- CsCuO in Cmcm: r²SCAN+SOC (remark: The undoped crystal's own electrons and holes change the coefficient by 10 μV/K or more up to 10¹⁸ per cm³ at 900 K, and the second set's often at heavier doping and lower temperature too. Those values hang on the gap, and on giving electrons and holes the same relaxation time. r2SCAN usually makes a gap too narrow. HSE06 gives these bands a gap of 2.20 eV) undoped Seebeck coefficient (600 K) -117 μV/K, undoped Seebeck coefficient (900 K) -86 μV/K